Compound	Case	Method	Remark	N 1s BE (vs. E_vac of the adsorbate-free surface, one-point calibration to experiment) [eV]
dried a-SiO2 slab with a free OH coverage of 1.4 nm⁻² and strained Si exposed at the surface	N atom (bonded to 2 H and C, and to Si of the surface) of intact adsorbed BuNH2, adsorbate coverage of 0.69 per nm²	HSE06 ΔSCF on r2SCAN+rVV10 geometries	its lab check passed, but had no case like this; one small patch, and a learned potential made the glass; the surface is metastable, as it has a lower form	407.53